Calculated properties

crystal; symmetry; case; functional; remark; result
the reaction Al(C2H5)2(EtCp)* → Al(C2H5)(EtCp)* + C2H5* on Al/Co-terminated CoAl(110); -; -; harmonic transition-state theory on rev-vdW-DF2; this method missed its lab check on barriers; "log₁₀ of the forward rate constant kf (s⁻¹) at 200 °C 12.5; log₁₀ of the forward rate constant kf (s⁻¹) at 300 °C 12.5; log₁₀ of the forward rate constant kf (s⁻¹) at 400 °C 12.5; common logarithm of the reaction probability per molecule striking the surface from the gas at 300 °C 0.0"
the reaction CH* → C* + H* on Al/Sc-terminated Al3Sc(111) precovered with 13.8 Al per nm²; -; 1.16 nm² cell; rev-vdW-DF2; not checked against measurements; reaction energy with each species adsorbed separately 0.72 eV
single cobalt adatom on cobalt (0001) with aluminum on a quarter of the top-layer lattice sites; -; -; RPBE; "not checked against measurements; the added element's arrangement is assumed"; lowest hopping diffusion barrier 0.647 eV
rutile MgF2; P42/mnm; substitutional Ta impurity at the Mg site (Ta_Mg); r²SCAN; -; "shortest Ta–F separation, defect charge +3 1.93 Å; magnitude of the Ta displacement from its lattice site for defect charge +3 0.49 Å; shortest Ta–F separation, defect charge +1 2.05 Å; magnitude of the Ta displacement from its lattice site for defect charge +1 0.01 Å; shortest Ta–F separation, defect charge 0 2.15 Å; magnitude of the Ta displacement from its lattice site for defect charge 0 0.00 Å"
SiH4 adsorbed on hydroxylated hexagonal La2O3(0001), with 10.0 OH per nm²; -; coverage 0.83 per nm², intact; r2SCAN+rVV10; "one of several forms of this termination; the surface is metastable, as it has a lower form"; "sum of the net atomic Bader charges over the adsorbate 0.00 e; VL shift upon adsorption 0.87 eV"
HgTaS2 (mercury tantalum sulfide); R-3m; r2SCAN-relaxed structure; r2SCAN + SOC + Boltzmann transport with a constant mean free path; "the same calculation in r2SCAN missed its lab check; without dispersion, so weakly bound layers or chains may lie too far apart; the lattice has imaginary phonons at 295 K in one or more functionals; so anisotropic that a polycrystal's value can lie far from the mean"; "ordinary Hall effect (OHE) coefficient in a weak a-axis magnetic field at 295 K (negative for electrons) -2.47 ×10⁻¹⁰ m³/C; ordinary Hall resistivity per unit field ρH/B at 295 K for weak B along c (negative for electron-like conduction) -3.31 ×10⁻¹⁰ m³/C; directionally averaged low-field Hall coefficient R0 at T = 295 K -2.75 ×10⁻¹⁰ m³/C"
BaTiO3; P4mm; tetragonal perovskite structure, in shear on (010) along [001], other stresses relaxed; PBEsol; in r2SCAN the structure is unstable, or nearly so, even before it's strained; "true shear stress τ at γ = 12.2% 9.97 GPa; true shear stress τ at γ = 14% 10.4 GPa; true shear stress τ at γ = 15.8% 10.2 GPa; true shear stress τ at γ = 17.5% 9.30 GPa"
gaseous Au(N2); -; name: (dinitrogen)gold; binary-encounter-Bethe (BEB) theory on Hartree-Fock orbitals with an ωB97M-V threshold; "not checked against measurements; Hartree-Fock's electronic state may differ from DFT's"; "10 eV total electron ionisation (EI) cross-section 0.177 Å²; 12 eV total electron ionisation (EI) cross-section 0.455 Å²; 15 eV total electron ionisation (EI) cross-section 1.51 Å²; 20 eV total electron ionisation (EI) cross-section 3.29 Å²; 30 eV total electron ionisation (EI) cross-section 5.97 Å²; 50 eV total electron ionisation (EI) cross-section 8.18 Å²"
the reaction CF3C(O)CC(CF3)O* → CF2C(O)CC(CF3)O* + F* on Al-terminated θ-CuAl2(001); -; -; RPBE//rev-vdW-DF2; not checked against measurements; reaction energy with each species adsorbed separately -1.48 eV
gas-phase dissociative ionization e⁻ + SnEtCl → SnEt + Cl⁺ + 2 e⁻; -; -; r2SCAN-D4//ωB97X-D3(BJ); not checked against measurements; thermodynamic threshold (T = 0 K) 17.05 eV
a-In–Ga–Zn–O with cation ratio In:Ga:Zn = 3:2:1; -; "O atom (bonded to 1 In, 1 Ga and 1 Zn; 3.47 Å from the defect) at an O vacancy holding two H (charge +2; as one H on metal and a hydroxyl; the missing O was bonded to 2 In and 1 Zn; nearest metals In at 1.9 Å, Zn at 2.3 Å, In at 2.6 Å, Ga at 2.9 Å and Ga at 3.3 Å)"; HSE06 on r2SCAN geometries; "such values missed their lab check; a learned potential made the glass"; ¹⁷O QCC (C_Q) 3.56 MHz
hydroxylated (-111) face of monoclinic-phase HfO2 with singly coordinated OH at 2.3 nm⁻² and bridging OH at 2.3 nm⁻²; -; loss peak (mostly the O-H stretch of hydrogen-bonded OH bonded to two Hf) in the infrared difference spectrum (after less before, reacting groups only, field normal to the surface, 20 cm-1 line width) of the step O-H* + WF6 → O-WF5* + HF, cell area 1.3 nm²; r2SCAN+rVV10; "not checked against measurements; the product may have lower forms"; IR intensity loss per cell (equivalent single line of the same peak height) 75 km/mol
amorphous Al2O3 with 7.2×10¹⁴ OH/cm²; -; "MoCl5 adsorbed on a full inhibitor layer of methanesulfonic acid (bound by MeSO3H + OH* → CH3SO3* + H2O; 3.6 per nm²), supercell area 1.11 nm², p_gas = 10 Pa"; transition-state theory on r2SCAN+rVV10; "not checked against measurements; one patch of a glass that a learned potential made; the slab has a lower form; with estimated vibrations"; log10(θ) at adsorption-desorption equilibrium for the intact molecule, 400 °C, reactions ignored -7.5
isolated slab with 8 metal-atom layers built from bulk ferroelectric Pca21 ZrO2 in the (011) orientation; -; polar along c, each face carrying 3 NH3 per 38 Å² surface cell; r2SCAN+rVV10; "not checked against measurements; includes the effect of the field from its faces' net charge; it may have no barrier to the lower form; only metastable"; "slab energy in excess of the bulk crystal and free NH3 at 0 K, divided by the total area of both surfaces 0.545 J/m²; energy with respect to the bulk monoclinic (P21/c) phase and isolated NH3 at 0 K 195.6 meV per cation; E_rel with respect to the lowest minimum located for this film 23 meV per cation"
6.25 cat.% Y + 3.12 cat.% Ce co-doped tetragonal ZrO2 (P42/nmc) with compensating O vacancies on 1.56% of O sites; -; no applied stress, one SQS realization with cell contents Zr29Y2CeO63; r²SCAN; -; "minimum pseudocubic lattice parameter 5.123 Å; middle pseudocubic lattice parameter 5.131 Å; longest cell edge in the pseudocubic setting 5.207 Å"
glassy InGaZnO4; -; O atom (bonded to 2 Ga and 1 Zn at 1.82 to 1.91 Å), defect-free, melt-quenched sample 8; r2SCAN with semicore states; "such values missed their lab check; a learned potential made the glass"; ¹⁷O QCC (C_Q) 5.14 MHz
CF2CFCF2 + F⁺ + 2e⁻ channel in the electron ionization of gas-phase C3F6; -; parent molecule: hexafluoropropene; r2SCAN-D4//ωB97X-D3(BJ); -; thermodynamic threshold (T = 0 K) 22.34 eV
amorphous oxide of In and Ga in the atomic ratio 1:2; -; "O atom (bonded to 2 In and 2 Ga; 3.89 Å from the defect) at interstitial H (charge -1; as a hydroxyl; nearest metals In at 2.6 Å, In at 2.7 Å, Ga at 2.9 Å, Ga at 3.0 Å and Ga at 3.2 Å)"; r²SCAN; "such values missed their lab check; a learned potential made the glass; metals trap two of the electrons, and in HSE06 such forms are almost never as stable as charge +1; includes a lasting rearrangement of the glass"; "¹⁷O QCC (C_Q) -2.72 MHz; electric-field-gradient (EFG) asymmetry η 0.44"
amorphous Si36O75H6 cell representing SiO2 with one OH per six silicon atoms; -; reaction Si-OH + HCl → Si-Cl + H2O of one molecule with one Si-OH bond, at one 1.61 Å bond selected for a low transition-state energy, attacked Si coordinated by 4 O, leaving O by 1 H and 1 Si, Si–O–H angle 125°; r2SCAN on r2SCAN+rVV10 geometries; "not checked against measurements; the glass is a bond-switching model"; insertion energy of the intact molecule from the gas phase to a site beside the bond in the empty glass -0.04 eV
amorphous Ta2O5 with 4.7×10¹⁴ OH/cm²; -; "reaction O-H* + Ru(tmm)(CO)3 → O-Ru(CO)3(tmm·H)* (Ru(tmm)(CO)3 = tricarbonyl(trimethylenemethane)ruthenium) at a full inhibitor layer of (dimethylamino)trimethylsilane (bound by SiMe3(NMe2) + H* → SiC3H9* + C2H7N; 3.9 per nm²), 1.27 nm² supercell"; r2SCAN+rVV10; "not checked against measurements; a structure isn't fully relaxed; from a constrained structure, not a true saddle; one patch of a glass that a learned potential made; the slab has a lower form"; "transition-state energy referenced to the reactants at infinite separation 5.66 eV; barrier height measured from the adsorbed state 6.20 eV; ETS(inhibited) − ETS(uninhibited), each at its best site 5.41 eV"
clean Ir(111); -; "surface Ir atom (bonded to 9 Ir, and to Cl of the adsorbate; level with the adsorbate-free surface's top heavy atom; one of 3 alike) beside the adsorbed product of the step AlCl3 → AlCl2* + Cl*, coverage = 0.98/nm2"; r2SCAN ΔSCF on r2SCAN+rVV10 geometries; "its lab check passed, but had no case like this; the product may have lower forms"; "BE(Ir 4f7/2) relative to the Fermi edge with single-line experimental calibration 60.43 eV; Ir 4f7/2 binding energy shift relative to the substrate peak -0.38 eV; initial-state part of BE(Ir 4f7/2) − BE(substrate Ir 4f7/2) -0.37 eV; final-state component of the Ir 4f7/2 CLS (referenced to the substrate line) -0.01 eV"
NH3-assisted hydrolysis of the Si–N bond in the silicon nitride cluster model Si(NH2)3-N(SiH3)2 in aqueous solution; -; associative pathway, 3 additional explicit waters, etchant concentration 1 mol/L; PBE0-D3(BJ)/SMD//B3LYP-D4; this method missed its lab check; "ΔGRC relative to isolated reactants (T = 25 °C) 13.9 kJ/mol; Gibbs free energy of the first transition state (Si-O bond formation and H transfer) relative to the separated reactants at 25 °C 60.0 kJ/mol; Gibbs free energy of the first intermediate (adduct) relative to the separated reactants at 25 °C 59.0 kJ/mol; TS2 free energy referenced to the free reactants (H-transfer step, T = 25 °C) 59.2 kJ/mol; relative free energy at 25 °C of the adduct formed as the second intermediate, with the sum of the isolated reactants set to zero 8.0 kJ/mol; Gibbs free energy of the third intermediate (adduct) relative to the separated reactants at 25 °C 36.7 kJ/mol"
TiSi2 (titanium silicide); Fddd; Si diffusion via vacancies, self-diffusion, cell setting with a < b < c; r²SCAN; -; "defect relaxation volume in the ground state -0.2 Å3; relaxation volume at the saddle point 3.0 Å3"
the gas-phase reaction BH2OH → BHO + H2; -; -; r2SCAN-D4//PBE0-D3(BJ); not checked against measurements; enthalpy of reaction at 298 K 47.8 kJ/mol
t-phase ZrO2 (P42/nmc) doped with 3.12% Ta (cation-site basis) and 1.56% N (anion-site basis); -; no applied stress, one SQS realization with cell contents Zr31TaO63N; HSE06; the same calculation in r2SCAN+rVV10 missed its lab check; "one third of the trace of the static dielectric tensor at fixed strain 55.5; smallest principal component of the clamped static dielectric tensor 18.8; intermediate principal value of the clamped static dielectric tensor 70.9; largest eigenvalue of the static dielectric tensor at fixed strain 76.9"
t-Hf0.5Zr0.5O2 (112) slab in vacuum (P42/nmc, 8 cation layers); -; indexing basis (a, b, c) = (3.6, 3.6, 5.2) Å, interleaved Hf and Zr planes, ε∥ = -1.5% (biaxial), both faces bare; r2SCAN+rVV10; not checked against measurements; "mean cation–anion bond length in cation layer 1 (numbered from the higher-vacuum-level side) 2.115 Å; mean cation–anion bond length in cation layer 2 (numbered from the higher-vacuum-level side) 2.108 Å; mean cation–anion bond length in cation layer 3 (numbered from the higher-vacuum-level side) 2.165 Å; mean cation–anion bond length in cation layer 4 (numbered from the higher-vacuum-level side) 2.121 Å; mean cation–anion bond length in cation layer 5 (numbered from the higher-vacuum-level side) 2.137 Å; mean cation–anion bond length in cation layer 6 (numbered from the higher-vacuum-level side) 2.160 Å"
In adsorbed on free-standing single-layer 2H-MoTe2; -; -; HSE06; such sites, shapes and spins missed their lab check; "net spin polarization N_↑ − N_↓ in the +1 charge state 0.0 Bohr magnetons; distance from In to the nearest Te atom, charge state q = +1 3.24 Å; out-of-plane height of In above the monolayer's outer atomic plane in the +1 charge state 2.49 Å; Bader charge of the In atom in charge state +1 0.65 e; net spin polarization N_↑ − N_↓ in the 0 charge state 1 Bohr magnetons; distance from In to the nearest Te atom, charge state q = 0 3.16 Å"
beta-Ga2O3; C2/m; Ta on Ga's site, octahedral Ga site, charge +2, no free-carrier scattering, 1e20 defects/cm³, 300 K, relaxation-time approximation; r2SCAN + T-matrix and Boltzmann transport; "this method missed its lab check on dopants that give free carriers; the defect's scattering is probably a little low"; "frequency below which phonons contribute 50% of κL 1.9 THz; phonon mean free path at 50% cumulative thermal conductivity 65 nm"
step in which adsorbed CHC and adsorbed O react to give adsorbed C2 and adsorbed OH on Rh(211); -; -; optB88-vdW//rev-vdW-DF2; not checked against measurements; reaction energy with each species adsorbed separately 0.31 eV
loss of neutral CO on electron ionization of gas-phase Pd(CO) to leave Pd⁺ and 2 free electrons; -; -; PBE0-D3(BJ)//ωB97X-D3(BJ); not checked against measurements; thermodynamic threshold (T = 0 K) 10.26 eV
Ru; P63/mmc; (0001) cleavage through a layer of substitutional Si on Ru sites, Γ_Si = 3.95 nm⁻² (1 per 4 primitive 2D cells), cell charge q = 0, cleaved between atomic planes spaced by 2.13 Å; r²SCAN; -; "rigid-body separation energy E_sep at a crack opening of 0.25 Å 0.455 J/m²; rigid-body separation energy E_sep at a crack opening of 0.45 Å 1.146 J/m²; rigid-body separation energy E_sep at a crack opening of 0.65 Å 1.864 J/m²; rigid-body separation energy E_sep at a crack opening of 0.9 Å 2.675 J/m²; rigid-body separation energy E_sep at a crack opening of 1.4 Å 3.860 J/m²; rigid-body separation energy E_sep at a crack opening of 2.2 Å 4.763 J/m²"
RhAl intermetallic; Pm-3m; free-standing (110) slab, 0.42 nm thick,, 2 ML thick; r²SCAN; -; density of states at the Fermi level 0.529 states/(eV atom)